First-principles data

According to r2SCAN meta-GGA, Sn diffusion along the Σ7 (21-30)[0001] symmetric tilt grain boundary in hcp Ru (remark: this method missed its lab check) has an energy difference between substitutional Sn and the most stable state of Sn there of 0.00 eV, a ΔE(Sn_Ru–V_Ru) vs. the lowest-energy Sn configuration there of 0.90 eV and a Sn interstitial(cy) energy relative to the Sn ground-state configuration there of 1.99 eV.